Calculated properties

* ordered Mg$_{0.5}$Hg$_{0.5}$S in I4$_1$/amd, tetragonal: GAM (remark: doubtful: it includes the strain energy of another functional's geometry) formation energy -0.29 eV per atom
* Mg$_2$TiRh$_4$In in P4/mmm, tetragonal: rVV10 formation energy -0.65 eV per atom